{"formula": "the reaction Al(hfac)Cl2* → AlCl2* + hfac* on Al/Cu-terminated θ-CuAl2(101)", "case": "hfac: hexafluoroacetylacetonate", "xc": "r2SCAN+rVV10//rev-vdW-DF2", "remark": "the same calculation in rev-vdW-DF2 missed its lab check; the surface itself rearranges; DFT didn't follow the whole path", "activation barrier from the adsorbed reactant [eV]": 0.97}
{"formula": "HCOOH* → CHOH* + O* on Ru(0001) with 5.9 × 10¹⁴ O atoms/cm² present beforehand", "case": "lateral cell area: 1.02 nm²", "xc": "r2SCAN+rVV10//rev-vdW-DF2", "remark": "the same calculation in rev-vdW-DF2 missed its lab check on clean surfaces' barriers; the barrier may be too high, as the path starts above the reactants' lowest state", "activation barrier from the adsorbed reactant [eV]": 1.23, "reverse activation barrier from the separately adsorbed products [eV]": 1.04, "energy of the transition state less that on the clean surface, both relative to the gas [eV]": 0.49}
{"formula": "the reaction SiH2* → SiH* + H* on Si-terminated tetragonal MoSi2(112)", "xc": "rev-vdW-DF2", "remark": "this method missed its lab check", "activation barrier from the adsorbed reactant [eV]": 0.57}
{"formula": "Nb(CH₃)₃Cl₂* → Nb(CH₃)₃Cl* + Cl* on Si-terminated NbSi₂(101̄2) with 13.7 Si/nm² preadsorbed", "case": "lateral cell area: 1.53 nm²", "xc": "r2SCAN+rVV10//rev-vdW-DF2", "remark": "the same calculation in rev-vdW-DF2 missed its lab check on clean surfaces' barriers; an adsorbed state may be short-lived; a ligand has nearly left the adsorbed molecule; the layer has a lower arrangement that the search missed; the barrier may be too high, as the path starts above the reactants' lowest state", "activation barrier from the adsorbed reactant [eV]": 0.83}
{"formula": "reaction Al(C2H5)3* → Al(C2H5)2* + C2H5* on Al-terminated γ-TiAl(110) precovered with 8.8 Cl per nm²", "case": "lateral cell area: 1.37 nm²", "xc": "optB88-vdW//rev-vdW-DF2", "remark": "the same calculation in rev-vdW-DF2 missed its lab check on clean surfaces' barriers; the surface itself rearranges; the layer rearranges into a lower form than its reference; an adsorbed state may be short-lived; counts from the reactant's rearranged layer; the top may be too high, as its layer is in a higher form than the reactant's; the search may have missed a lower arrangement of the layer; may include a further rebuilding of the surface; the layer is metastable", "activation barrier from the adsorbed reactant [eV]": 0.41}
{"formula": "the reaction IrCl(CO)3* → Ir(CO)3* + Cl* on Ir(111) precovered with 15.5 Zn per nm²", "case": "1.03 nm² cell", "xc": "optB88-vdW//rev-vdW-DF2", "remark": "the same calculation in rev-vdW-DF2 missed its lab check on clean surfaces' barriers; it may split as it lands; DFT didn't follow the whole path", "activation barrier from the adsorbed reactant [eV]": 0.18}
{"formula": "elementary step CH₃CO* + * → CH₃* + CO* on Rh(100)", "xc": "rev-vdW-DF2", "remark": "this method missed its lab check", "activation barrier from the adsorbed reactant [eV]": 1.07}
{"formula": "elementary step N₂H₄* → 2 NH₂* over Mo(110) in the presence of 2.3 coadsorbed acac ligands per nm²", "case": "1.75 nm² cell, acac: acetylacetonate", "xc": "rev-vdW-DF2", "remark": "this method missed its lab check on clean surfaces' barriers; the layer has a lower arrangement that the search missed", "activation barrier from the adsorbed reactant [eV]": 0.42}
{"formula": "the reaction Si3H8* → SiH3SiH2SiH2* + H* on Si-terminated tetragonal WSi2(112) precovered with 6.4 Br per nm²", "case": "1.24 nm² cell", "xc": "optB88-vdW//rev-vdW-DF2", "remark": "the same calculation in rev-vdW-DF2 missed its lab check on clean surfaces' barriers; the surface itself rearranges; the layer has a lower arrangement that the search missed; the layer rearranges into a higher form than its reference, and a lower one may exist; the saddle is mainly another motion than the bond's breaking", "activation barrier from the adsorbed reactant [eV]": 1.42}
{"formula": "the reaction cyclo[C(CH2)CHCHCHCH]* → cyclo[C(CH2)CCHCHCH]* + H* on Si-terminated ZrSi2(021) (axes c < a < b)", "xc": "optB88-vdW//rev-vdW-DF2", "remark": "the same calculation in rev-vdW-DF2 missed its lab check", "activation barrier from the adsorbed reactant [eV]": 0.81, "energy of the transition state relative to the gas-phase reactant [eV]": -1.44}
{"formula": "reaction HCl* → Cl* + H* on Ni/Si-terminated NiSi(111) precovered with 6.9 Cl per nm²", "case": "lateral cell area: 1.16 nm²", "xc": "optB88-vdW//rev-vdW-DF2", "remark": "the same calculation in rev-vdW-DF2 missed its lab check on clean surfaces' barriers", "activation barrier from the adsorbed reactant [eV]": 0.72, "energy of the transition state relative to the gas-phase reactant [eV]": 0.38, "energy of the transition state less that on the clean surface, both relative to the gas [eV]": 0.59}
{"formula": "reaction Ni(tmeda)Cl2* → Ni(CH3N(CH3)CH2CHN(CH3)CH3)Cl2* + H* on Al/Ni-terminated NiAl(110) precovered with 3.0 CH3CH(CH2)CH3 per nm²", "case": "1.64 nm² cell, tmeda: tetramethylethylenediamine", "xc": "RPBE//rev-vdW-DF2", "remark": "the layer rearranges into a higher form than its reference, and a lower one may exist; may be bound too weakly, as this method favours another spin; the reactant is unbound in this method, so this means little", "activation barrier from the adsorbed reactant [eV]": 3.67}
{"formula": "reaction CO* → C* + O* on Al/Cu-terminated η2-CuAl(001) (axes b < c < a)", "xc": "rev-vdW-DF2", "remark": "this method missed its lab check; the surface itself rearranges", "activation barrier from the adsorbed reactant [eV]": 0.89, "energy of the transition state relative to the gas-phase reactant [eV]": 0.13}
{"formula": "decomposition of Al(CH₃)₂* to Al(CH₃)* + CH₃* on D0₂₃-structured (I4/mmm) ZrAl₃(110) with Al termination", "xc": "optB88-vdW//rev-vdW-DF2", "remark": "the same calculation in rev-vdW-DF2 missed its lab check", "activation barrier from the adsorbed reactant [eV]": 0.00}
{"formula": "AlH₂(acac)* to AlH(acac)* + H* conversion on the (111) surface of platinum", "case": "acac: acetylacetonate", "xc": "rev-vdW-DF2", "remark": "this method missed its lab check; the saddle is mainly another motion than the bond's breaking", "activation barrier from the adsorbed reactant [eV]": 0.06, "energy of the transition state relative to the gas-phase reactant [eV]": -0.25}
{"formula": "the reaction Co(CH2CHCH2)(CO)3* → Co(CO)3* + CH2CHCH2* on Co/Si-terminated CoSi(100) precovered with 5.1 I per nm²", "case": "1.56 nm² cell", "xc": "r2SCAN+rVV10//rev-vdW-DF2", "remark": "the same calculation in rev-vdW-DF2 missed its lab check on clean surfaces' barriers; the slab's lower magnetic state isn't used", "activation barrier from the adsorbed reactant [eV]": 0.83}
{"formula": "reaction HfCpCl* → HfCl* + (Cp)* on Si-terminated HfSi(210) (axes b < c < a)", "xc": "r2SCAN+rVV10//rev-vdW-DF2", "remark": "the same calculation in rev-vdW-DF2 missed its lab check; a much lower path may exist", "activation barrier from the adsorbed reactant [eV]": 2.33}
{"formula": "the reaction SiH2I2* → SiH2I* + I* on Si-terminated TaSi2(10-12) precovered with 9.2 Cl per nm²", "case": "1.53 nm² cell", "xc": "optB88-vdW//rev-vdW-DF2", "remark": "the same calculation in rev-vdW-DF2 missed its lab check on clean surfaces' barriers; the surface itself rearranges; the layer rearranges into a lower form than its reference; it may split as it lands; the layer has a lower arrangement that the search missed; the barrier may be too high, as the path starts above the reactants' lowest state; counts from the reactant's rearranged layer; the top may be too high, as its layer is in a higher form than the reactant's; may include a further rebuilding of the surface; the layer is metastable; DFT didn't follow the whole path", "activation barrier from the adsorbed reactant [eV]": 2.55}
{"formula": "bond cleavage in CH₃NCCH* yielding CH₃N* and CHC* on the Sc/Si-terminated (010) facet of ScSi (axes chosen so that c < a < b)", "xc": "rev-vdW-DF2", "remark": "this method missed its lab check", "activation barrier from the adsorbed reactant [eV]": 1.40}
{"formula": "formation of Ti(C₆H₆)* and C₆H₆* from Ti(C₆H₆)₂* on (021)-oriented C49-TiSi₂ with silicon termination (axis convention a < c < b)", "xc": "rev-vdW-DF2", "remark": "this method missed its lab check; the path may rise further; only an estimate, as no saddle converged", "activation barrier from the adsorbed reactant [eV]": 0.21, "energy of the transition state relative to the gas-phase reactant [eV]": -0.68}
{"formula": "reaction H2* → 2 H* on Al-terminated Al3Ti(110) precovered with 3.6 N(CH3)2 per nm²", "case": "lateral cell area: 1.4 nm²", "xc": "optB88-vdW//rev-vdW-DF2", "remark": "the same calculation in rev-vdW-DF2 missed its lab check on clean surfaces' barriers; DFT didn't follow the whole path", "activation barrier from the adsorbed reactant [eV]": 0.54, "reverse activation barrier from the separately adsorbed products [eV]": 1.22, "energy of the transition state relative to the gas-phase reactant [eV]": 0.44}
{"formula": "reaction SiH2Cl2* → SiH2Cl* + Cl* on Si-terminated PtSi(011) (axes b < a < c) precovered with 3.8 CH3 per nm²", "case": "lateral cell area: 1.58 nm²", "xc": "optB88-vdW//rev-vdW-DF2", "remark": "the same calculation in rev-vdW-DF2 missed its lab check on clean surfaces' barriers", "activation barrier from the adsorbed reactant [eV]": 0.46, "reverse activation barrier from the separately adsorbed products [eV]": 1.81, "energy of the transition state relative to the gas-phase reactant [eV]": -0.07, "energy of the transition state less that on the clean surface, both relative to the gas [eV]": -0.13}
{"formula": "the reaction Mo((CH3)3CN)2(NH)* → Mo((CH3)3CNH)((CH3)3CN)N* on Mo/N-terminated β-Mo2N(001)", "xc": "r2SCAN+rVV10//rev-vdW-DF2", "remark": "the same calculation in rev-vdW-DF2 missed its lab check", "activation barrier from the adsorbed reactant [eV]": 1.79}
{"formula": "the reaction SiFI* → SiF* + I* on Co/Si-terminated CoSi2(110)", "xc": "r2SCAN+rVV10//rev-vdW-DF2", "remark": "the same calculation in rev-vdW-DF2 missed its lab check", "activation barrier from the adsorbed reactant [eV]": 0.27}